{"compound": "a-SiO2 (4.1 OH/nm²)", "system": "C atom (bonded to 3 H and C; one of 3 alike) of intact adsorbed AlEt3, coverage 0.69 × 10¹⁴ cm⁻²", "method": "r2SCAN on r2SCAN+rVV10 geometries", "remark": "one small patch, and a learned potential made the glass; the surface is metastable, as it has a lower form; at best metastable, as a reacted form is lower", "Bader effective charge of carbon in the ground state [e]": 0.01, "final-state partial charge on C from Bader analysis, including the charge of the core hole [e]": -1.08, "increase in the adsorbate's Bader electron population with the core hole (an overestimate of the charge transfer)": 0.05, "range (max − min) of C 1s shifts over like atoms in the initial-state approximation [eV]": 0.28}
{"compound": "pristine Ru(0001)", "system": "C atom (in C9H10O3Ru; bonded to 2 H and C, and to 3 Ru of the surface) of reacted tricarbonyl(2,3-dimethylbutadiene)ruthenium (split into C8H10O2Ru (on Ru) and CO (on Ru)), coverage 0.99 × 10¹⁴ cm⁻²", "method": "r2SCAN on r2SCAN+rVV10 geometries", "remark": "other products may be lower", "Bader effective charge of carbon in the ground state [e]": -0.34, "final-state partial charge on C from Bader analysis, including the charge of the core hole [e]": -1.16, "increase in the adsorbate's Bader electron population with the core hole (an overestimate of the charge transfer)": 0.84}